Simulation summary

With DFT-r2SCAN, we obtain for a (011)-oriented Ca<sub>3</sub>HgTi<sub>8</sub>F<sub>40</sub> surface [Cm] a surface energy of 0.2 J/m2.
Calculations on CrBe<sub>4</sub>Al [P-3m1] with DFT-r2SCAN yield a formation energy of -0.1 eV/atom.